{"compound": "K4CdPu3O12", "space_group": "Im-3m", "method": "r2SCAN shifted to the HSE06 gap", "absorption coefficient at 589 nm from direct transitions [per μm]": 0.00, "ideal solar cell efficiency η (thickness L = 0.5 μm, direct absorption) [%]": 16.2}
{"compound": "cubic CsSnCl3", "space_group": "Pm-3m", "method": "r2SCAN shifted to the HSE06 gap + SOC", "absorption coefficient at 589 nm from direct transitions [per μm]": 7.6, "ideal solar cell efficiency η (thickness L = 0.5 μm, direct absorption) [%]": 22.6}
{"compound": "cubic BaCaAuBi", "space_group": "No. 216", "method": "r2SCAN shifted to the HSE06 gap + SOC", "absorption coefficient at 589 nm from direct transitions [per μm]": 62, "ideal solar cell efficiency η (thickness L = 0.5 μm, direct absorption) [%]": 12.3}
{"compound": "cubic silver orthovanadate (Ag3VO4)", "space_group": "No. 218", "method": "r2SCAN shifted to the HSE06 gap", "absorption coefficient at 589 nm from direct transitions [per μm]": 0.00, "ideal solar cell efficiency η (thickness L = 0.5 μm, direct absorption) [%]": 10.8}
{"compound": "cubic SrEuNiWO6", "space_group": "No. 216", "method": "r2SCAN+U shifted to the HSE06 gap", "absorption coefficient at 589 nm from direct transitions [per μm]": 25, "ideal solar cell efficiency η (thickness L = 0.5 μm, direct absorption) [%]": 20.8}
{"compound": "cubic BaCaZnSn", "space_group": "No. 216", "method": "r2SCAN shifted to the HSE06 gap", "absorption coefficient at 589 nm from direct transitions [per μm]": 63, "ideal solar cell efficiency η (thickness L = 0.5 μm, direct absorption) [%]": 4.0}
{"compound": "Cs2AgRhBr6", "space_group": "Fm-3m", "method": "r2SCAN+rVV10 shifted to the HSE06 gap", "absorption coefficient at 589 nm from direct transitions [per μm]": 0.12, "ideal solar cell efficiency η (thickness L = 0.5 μm, direct absorption) [%]": 10.5}
{"compound": "half-Heusler GdPtSb", "method": "r2SCAN shifted to the HSE06 gap", "absorption coefficient at 589 nm from direct transitions [per μm]": 30, "ideal solar cell efficiency η (thickness L = 0.5 μm, direct absorption) [%]": 24.1}
{"compound": "cubic SrCaAgSb", "space_group": "No. 216", "method": "r2SCAN+rVV10 shifted to the HSE06 gap", "absorption coefficient at 589 nm from direct transitions [per μm]": 33, "ideal solar cell efficiency η (thickness L = 0.5 μm, direct absorption) [%]": 1.3}
{"compound": "cubic K2MgPuO6", "space_group": "No. 225", "method": "r2SCAN shifted to the HSE06 gap + SOC", "absorption coefficient at 589 nm from direct transitions [per μm]": 9.8, "ideal solar cell efficiency η (thickness L = 0.5 μm, direct absorption) [%]": 23.2}
{"compound": "cubic Fr2CuAsCl6", "space_group": "No. 225", "method": "r2SCAN+rVV10 shifted to the HSE06 gap", "absorption coefficient at 589 nm from direct transitions [per μm]": 0.00, "ideal solar cell efficiency η (thickness L = 0.5 μm, direct absorption) [%]": 3.7}
{"compound": "cubic Cs4TlNp3O12", "space_group": "No. 229", "method": "r2SCAN shifted to the HSE06 gap", "absorption coefficient at 589 nm from direct transitions [per μm]": 0.00, "ideal solar cell efficiency η (thickness L = 0.5 μm, direct absorption) [%]": 2.0}
{"compound": "cubic Rb2HgMnCl6", "space_group": "No. 225", "method": "r2SCAN+U+rVV10 shifted to the HSE06 gap", "absorption coefficient at 589 nm from direct transitions [per μm]": 0.11, "ideal solar cell efficiency η (thickness L = 0.5 μm, direct absorption) [%]": 5.9}
{"compound": "cubic Sr6Ge2NF", "space_group": "No. 225", "method": "r2SCAN+rVV10 shifted to the HSE06 gap", "absorption coefficient at 589 nm from direct transitions [per μm]": 30, "ideal solar cell efficiency η (thickness L = 0.5 μm, direct absorption) [%]": 8.3}
{"compound": "cubic TaFeAs", "space_group": "No. 216", "method": "r2SCAN shifted to the HSE06 gap", "absorption coefficient at 589 nm from direct transitions [per μm]": 0.00, "ideal solar cell efficiency η (thickness L = 0.5 μm, direct absorption) [%]": 6.2}
{"compound": "K6Na14MgTl18", "space_group": "Pm-3", "method": "r2SCAN shifted to the HSE06 gap", "absorption coefficient at 589 nm from direct transitions [per μm]": 90, "ideal solar cell efficiency η (thickness L = 0.5 μm, direct absorption) [%]": 2.3}
{"compound": "cubic Sc3Ag3Sb4", "space_group": "No. 220", "method": "r2SCAN shifted to the HSE06 gap", "absorption coefficient at 589 nm from direct transitions [per μm]": 93, "ideal solar cell efficiency η (thickness L = 0.5 μm, direct absorption) [%]": 20.2}
{"compound": "cubic HfRuIrAl", "space_group": "No. 216", "method": "r2SCAN shifted to the HSE06 gap", "absorption coefficient at 589 nm from direct transitions [per μm]": 60, "ideal solar cell efficiency η (thickness L = 0.5 μm, direct absorption) [%]": 18.3}
{"compound": "cubic ordered Rb0.875Na0.125Si", "space_group": "No. 205", "method": "r2SCAN shifted to the HSE06 gap", "absorption coefficient at 589 nm from direct transitions [per μm]": 0.00, "ideal solar cell efficiency η (thickness L = 0.5 μm, direct absorption) [%]": 15.3}
{"compound": "cubic BiMn3O8", "space_group": "No. 212", "method": "r2SCAN+U shifted to the HSE06 gap", "absorption coefficient at 589 nm from direct transitions [per μm]": 0.53, "ideal solar cell efficiency η (thickness L = 0.5 μm, direct absorption) [%]": 13.6}
{"compound": "cubic Mg6Bi2AsN", "space_group": "No. 225", "method": "r2SCAN shifted to the HSE06 gap + SOC", "absorption coefficient at 589 nm from direct transitions [per μm]": 31, "ideal solar cell efficiency η (thickness L = 0.5 μm, direct absorption) [%]": 8.3}
{"compound": "cubic RaSrBiFeO6", "space_group": "No. 216", "method": "r2SCAN+U shifted to the HSE06 gap", "absorption coefficient at 589 nm from direct transitions [per μm]": 0.60, "ideal solar cell efficiency η (thickness L = 0.5 μm, direct absorption) [%]": 12.8}
{"compound": "cubic K2HgPo", "space_group": "No. 225", "method": "r2SCAN+rVV10 shifted to the HSE06 gap", "absorption coefficient at 589 nm from direct transitions [per μm]": 0.68, "ideal solar cell efficiency η (thickness L = 0.5 μm, direct absorption) [%]": 19.0}
{"compound": "cubic MnRh2S4", "space_group": "No. 227", "method": "r2SCAN shifted to the HSE06 gap", "absorption coefficient at 589 nm from direct transitions [per μm]": 12, "ideal solar cell efficiency η (thickness L = 0.5 μm, direct absorption) [%]": 23.5}
{"compound": "cubic Sr4SiP4", "space_group": "No. 218", "method": "r2SCAN+rVV10 shifted to the HSE06 gap", "absorption coefficient at 589 nm from direct transitions [per μm]": 1.7, "ideal solar cell efficiency η (thickness L = 0.5 μm, direct absorption) [%]": 20.4}
{"compound": "Fr2TlInBr6", "space_group": "Fm-3m", "method": "r2SCAN+rVV10 shifted to the HSE06 gap", "absorption coefficient at 589 nm from direct transitions [per μm]": 0.00, "ideal solar cell efficiency η (thickness L = 0.5 μm, direct absorption) [%]": 2.6}
{"compound": "cubic Pt2As2O7", "space_group": "No. 227", "method": "r2SCAN shifted to the HSE06 gap", "absorption coefficient at 589 nm from direct transitions [per μm]": 0.00, "ideal solar cell efficiency η (thickness L = 0.5 μm, direct absorption) [%]": 15.3}
{"compound": "cubic cesium hexabromotungstate(IV) (Cs2WBr6)", "space_group": "No. 225", "method": "r2SCAN+U+rVV10 shifted to the HSE06 gap", "absorption coefficient at 589 nm from direct transitions [per μm]": 4.3, "ideal solar cell efficiency η (thickness L = 0.5 μm, direct absorption) [%]": 19.7}
{"compound": "cubic TiAuAl", "space_group": "No. 216", "method": "r2SCAN shifted to the HSE06 gap", "absorption coefficient at 589 nm from direct transitions [per μm]": 98, "ideal solar cell efficiency η (thickness L = 0.5 μm, direct absorption) [%]": 26.6}
{"compound": "cubic U(BH4)3", "space_group": "No. 226", "method": "r2SCAN shifted to the HSE06 gap", "absorption coefficient at 589 nm from direct transitions [per μm]": 0.00, "ideal solar cell efficiency η (thickness L = 0.5 μm, direct absorption) [%]": 14.1}
{"compound": "cubic LaPtSb", "space_group": "No. 216", "method": "r2SCAN+rVV10 shifted to the HSE06 gap", "absorption coefficient at 589 nm from direct transitions [per μm]": 35, "ideal solar cell efficiency η (thickness L = 0.5 μm, direct absorption) [%]": 26.9}
{"compound": "SrMnO3", "space_group": "Pm-3m", "method": "r2SCAN+U shifted to the HSE06 gap", "absorption coefficient at 589 nm from direct transitions [per μm]": 0.049, "ideal solar cell efficiency η (thickness L = 0.5 μm, direct absorption) [%]": 12.7}